Task: estimate the BEEF-vdW result for a neutral Ta vacancy (V_Ta) (next to 4 Al and 8 Ta) in Ta2Al in #141 (supercell size: 24 atoms, chemical potential limit: Al-rich) (remark: doubtful: it includes the strain energy of another functional's geometry).
Answer: formation energy 2.36 eV

Task: estimate the PET-OMAD-S (machine-learned potential) result for neutral antisite Pd on the In sublattice (Pd_In) in Zr3Pd2In in #123 (vs. pure elements, 24 atoms/cell) (remark: doubtful: it relaxed to a cell whose proportions differ from the given one's by over 8%).
Answer: formation energy -0.17 eV

Task: estimate the PBEsol result for a neutral Sn vacancy in Ca3Sn in P63/mmc (24-atom cell, Sn-rich).
Answer: formation energy 3.81 eV

Task: estimate the HSE06 result for a neutral As-on-Ga antisite (site 2 of 7) in Ga7As5Sb2 in Cm (42-atom cell, from the pure elements) (remark: doubtful: it includes the strain energy of another functional's geometry).
Answer: formation energy 2.36 eV

Task: estimate the PBEsol result for a neutral O vacancy (V_O) (site 2 of 3) in BaTiO3 in #12 (vs. pure elements, 30 atoms/cell).
Answer: formation energy 5.73 eV

Q: What does LDA give for a neutral native C interstitial (C_i) in CsC in #157 (supercell size: 36 atoms, chemical potential limit: C-rich) (remark: doubtful: it includes the strain energy of another functional's geometry)?
A: The formation energy is 0.59 eV.

Q: What does r²SCAN give for neutral antisite As on the Al sublattice (As_Al) (site 2 of 5) in In2Al5As6Sb in #8 (vs. pure elements, 42 atoms/cell)?
A: The formation energy is 2.56 eV.

Task: estimate the r2SCAN+rVV10 result for neutral Li at an interstitial site (Li_i) in VB2F8 in #12 (vs. pure elements, 33 atoms/cell) (remark: doubtful: it includes the strain energy of another functional's geometry).
Answer: formation energy -0.25 eV

Task: estimate the PET-MAD-S 1.6 (machine-learned potential) result for a neutral Hf interstitial in Hf3Pd4Bi2Sb2 in Fmm2 (33-atom cell, from the pure elements).
Answer: formation energy -0.19 eV

Q: What does r²SCAN give for a neutral Mg-on-Nb antisite in Mg2NbIr in F-43m (64-atom cell, from the pure elements)?
A: The formation energy is 0.80 eV.

Task: estimate the rSCAN result for a neutral B vacancy (V_B) in AlB3N4 in #215 (vs. pure elements, 32 atoms/cell) (remark: doubtful: it includes the strain energy of another functional's geometry).
Answer: formation energy 6.90 eV

Task: estimate the HSE06 result for a neutral Ti vacancy (Vac_Ti) in TiVO4 in #26 (vs. pure elements, 24 atoms/cell) (remark: doubtful: it includes the strain energy of another functional's geometry).
Answer: formation energy 11.76 eV

Task: estimate the r2SCAN+SOC result for a neutral Se vacancy (V_Se) (site 2 of 2) in Pb6S2Se3Te in #2 (vs. pure elements, 36 atoms/cell) (remark: doubtful: it includes the strain energy of another functional's geometry).
Answer: formation energy 2.07 eV

Task: estimate the PBEsol result for a neutral native Sn interstitial (Sn_i) in Ca2SnSe4 in #65 (vs. pure elements, 28 atoms/cell).
Answer: formation energy -0.85 eV

Task: estimate the optB88-vdW result for a neutral H interstitial in Ni4CuIn in F-43m (24-atom cell, from the pure elements) (remark: not the ground state; doubtful: it includes the strain energy of another functional's geometry).
Answer: formation energy 0.31 eV

Q: What does MACE-MPA-0 (machine-learned potential) give for neutral O at an interstitial site (O_i) in NaIn3 in #221 (supercell size: 32 atoms, chemical potential limit: In-rich)?
A: The formation energy is -2.43 eV.

Q: What does r²SCAN give for a neutral Cr vacancy (V_Cr) (14-fold site) in Cr5Ir in #123 (supercell size: 24 atoms, chemical potential limit: Cr-rich) (remark: doubtful)?
A: The formation energy is 2.33 eV.

Q: What does PBEsol give for neutral antisite Sn on the Ge sublattice (Sn_Ge) (site 1 of 12) in SnGe12Si in #160 (vs. pure elements, 42 atoms/cell) (remark: doubtful: it relaxed to a cell whose proportions differ from the given one's by over 8%)?
A: The formation energy is 0.48 eV.

Q: What does PET-OMAD-S (machine-learned potential) give for a neutral Ag vacancy (V_Ag) (site 4 of 7) in MgAg14Al in #38 (vs. pure elements, 32 atoms/cell)?
A: The formation energy is 0.89 eV.

Q: What does TM give for neutral antisite Pt on the Ta sublattice (Pt_Ta) in TaPt in #129 (supercell size: 32 atoms, chemical potential limit: Pt-rich) (remark: doubtful: it includes the strain energy of another functional's geometry)?
A: The formation energy is 0.35 eV.

Task: estimate the HSE06 result for a neutral As vacancy (V_As) (site 1 of 2) in Ga5NAs4 in #44 (vs. pure elements, 30 atoms/cell) (remark: doubtful: it includes the strain energy of another functional's geometry).
Answer: formation energy 3.02 eV

Q: What does r²SCAN give for a neutral P vacancy (V_P) (next to 4 Ga) in Ga3AlP2As2 in #38 (vs. pure elements, 32 atoms/cell)?
A: The formation energy is 3.87 eV.

Task: estimate the PBEsol result for a neutral native Ba interstitial (Ba_i) in NaBaHgBi in #216 (vs. pure elements, 32 atoms/cell).
Answer: formation energy 1.10 eV

Q: What does r2SCAN+rVV10 give for a neutral Al vacancy (V_Al) (site 2 of 2) in Sc5Al3 in #123 (supercell size: 32 atoms, chemical potential limit: Sc-rich) (remark: doubtful: it includes the strain energy of another functional's geometry)?
A: The formation energy is 1.47 eV.

Task: estimate the rev-vdW-DF2 result for neutral antisite La on the Ag sublattice (La_Ag) in La3Pd2Ag in #167 (vs. pure elements, 24 atoms/cell) (remark: doubtful: it includes the strain energy of another functional's geometry).
Answer: formation energy 1.21 eV

Q: What does r²SCAN give for a neutral In vacancy (V_In) in FeNi2InC in #123 (vs. pure elements, 30 atoms/cell) (remark: not the ground state)?
A: The formation energy is 2.36 eV.

Q: What does HSE06 give for a neutral N interstitial in Ca2HfTaN4 in P2/m (32-atom cell, from the pure elements) (remark: doubtful: it includes the strain energy of another functional's geometry)?
A: The formation energy is 2.70 eV.

Q: What does r²SCAN give for neutral antisite Ga on the S sublattice (Ga_S) in Ga2SeS in #166 (vs. pure elements, 32 atoms/cell) (remark: doubtful: it includes the strain energy of another functional's geometry)?
A: The formation energy is 3.48 eV.

Task: estimate the SOGGA result for a neutral N vacancy (V_N) (site 2 of 4) in Ti3Nb2CN4 in #107 (vs. pure elements, 50 atoms/cell) (remark: doubtful: it includes the strain energy of another functional's geometry).
Answer: formation energy 2.72 eV

Task: estimate the PET-OMat-S (machine-learned potential) result for neutral antisite Au on the La sublattice (Au_La) in La2Pt2Au in #127 (vs. pure elements, 30 atoms/cell).
Answer: formation energy 2.35 eV

Q: What does HSE06 give for neutral antisite As on the Pd sublattice (As_Pd) in Ba2Pd6GeAs in #166 (vs. pure elements, 30 atoms/cell) (remark: doubtful: it includes the strain energy of another functional's geometry)?
A: The formation energy is 0.92 eV.

Task: estimate the r²SCAN result for a neutral O vacancy (site 3 of 3) in GeSi4O10 in F222 (30-atom cell, from the pure elements) (remark: doubtful: two programs disagree under PBEsol).
Answer: formation energy 5.93 eV